Formula  System  Theory  Remark  Result
Ba-substituted polar orthorhombic ZrO2 with Ba on 3.12% of cation sites and 1.56% of the O sites vacant to compensate it  ε = -1% (biaxial), (111) film, Zr31BaO63 SQS supercell, uniform P reversal, spacer and polar layers trading places  HSE06 on r2SCAN+rVV10 geometries  not checked against measurements  polarization switching barrier 46.0 meV per formula unit
tin-doped HfO2 in the polar Pca2_1 phase, Sn on 12.5% of cation sites  σ = 0, Hf28Sn4O64 SQS (one configuration), homogeneous P reversal through Pbcm, O anions traversing the metal planes  DFT-LDA  not checked against measurements  polarization switching barrier 161.4 meV per formula unit; total energy change on polarization reversal with the dopant configuration frozen 0.2 meV per formula unit; spontaneous polarisation along c, taken as half the switched charge 70.0 μC/cm2
Pca2_1 Hf0.5Zr0.5O2:(Al,Ge) with 6.25% Al and 3.12% Ge on the cation sublattice and 1.56% charge-compensating V_O on the O sublattice  fully relaxed at zero stress, one Zr15Hf14Al2GeO63 special quasirandom structure, uniform switching path that exchanges the polar and spacer layers  HSE06 on r2SCAN+rVV10 geometries  not checked against measurements  polarization switching barrier 28.2 meV per formula unit
polar orthorhombic (Pca21) ZrO2 with Gd on 6.25% of the cation sites and F on 3.12% of the anion sites  fully relaxed at zero stress, one Zr30Gd2O62F2 special quasirandom structure, uniform switching path that exchanges the polar and spacer layers  HSE06 on r2SCAN+rVV10 geometries  not checked against measurements  polarization switching barrier 47.3 meV per formula unit
Ca-substituted polar orthorhombic ZrO2 with Ca on 3.12% of cation sites and 1.56% of the O sites vacant to compensate it  (001) epitaxial film, biaxial strain of +2%, alloy modelled by one Zr31CaO63 SQS, spatially uniform switching by oxygen transit through the metal planes, via Pbcm  DFT (PBEsol)  not checked against measurements  polarization switching barrier 140.3 meV per formula unit; total energy change on polarization reversal with the dopant configuration frozen 0.0 meV per formula unit; spontaneous polarisation along c, taken as half the switched charge 68.0 μC/cm2
wurtzite Al0.75Sc0.25N containing 16.7 at.% gallium relative to total cations  (0001) thin film, -1% epitaxial strain, one Al28Sc12Ga8N48 SQS supercell, lowest unconstrained path found for ferroelectric switching of 48 f.u.  DFT-LDA  not checked against measurements  polarization switching barrier 88.6 meV per formula unit
Ni-substituted polar orthorhombic ZrO2 with Ni on 6.25% of cation sites and 3.12% of the O sites vacant to compensate it  fully relaxed at zero stress, one Zr30Ni2O62 special quasirandom structure, uniform switching path that exchanges the polar and spacer layers  r2SCAN meta-GGA  not checked against measurements  polarization switching barrier 27.1 meV per formula unit; total energy change on polarization reversal with the dopant configuration frozen 19.0 meV per formula unit; spontaneous polarisation along c, taken as half the switched charge 40.8 μC/cm2
wurtzite Al0.75Sc0.25N containing 4.17 at.% boron relative to total cations  zero external stress, single Al34Sc12B2N48 SQS cell, concerted ferroelectric switching via layered hexagonal geometry  HSE06 on r2SCAN+rVV10 geometries  not checked against measurements  polarization switching barrier 126.6 meV per formula unit
polar o-ZrO2 co-doped on the cation sublattice with Lu (6.25%) and Ta (6.25%)  fully relaxed at zero stress, one Zr28Lu2Ta2O64 special quasirandom structure, uniform switching path that exchanges the polar and spacer layers  DFT (PBEsol)  not checked against measurements; another path to the same state is lower  polarization switching barrier 97.1 meV per formula unit
Pca2_1 ZrO2:(Al,Ce) with 6.25% Al and 3.12% Ce on the cation sublattice and 1.56% charge-compensating V_O on the O sublattice  fully relaxed at zero stress, one Zr29Al2CeO63 special quasirandom structure, uniform switching path that exchanges the polar and spacer layers  DFT (PBEsol)  not checked against measurements  polarization switching barrier 29.9 meV per formula unit; total energy change on polarization reversal with the dopant configuration frozen 16.7 meV per formula unit; spontaneous polarisation along c, taken as half the switched charge 45.5 μC/cm2
polar orthorhombic (Pca21) ZrO2 with Si on 6.25% of the cation sites  (111) film at +1% biaxial strain, one quasi-random Zr30Si2O64 cell, uniform polarization reversal with oxygen crossing the cation planes, through Pbcm  r2SCAN+rVV10  not checked against measurements; the polar phase is strongly distorted  polarization switching barrier 185.6 meV per formula unit; total energy change on polarization reversal with the dopant configuration frozen 2.7 meV per formula unit; spontaneous polarisation along c, taken as half the switched charge 80.9 μC/cm2; out-of-plane Ps 46.7 μC/cm2
Sc-substituted polar orthorhombic ZrO2 with Sc on 6.25% of cation sites and 1.56% of the O sites vacant to compensate it  ε = +1% (biaxial), (111) film, Zr30Sc2O63 SQS supercell, uniform P reversal, spacer and polar layers trading places  r2SCAN meta-GGA  not checked against measurements  polarization switching barrier 28.1 meV per formula unit; total energy change on polarization reversal with the dopant configuration frozen 8.8 meV per formula unit; spontaneous polarisation along c, taken as half the switched charge 44.5 μC/cm2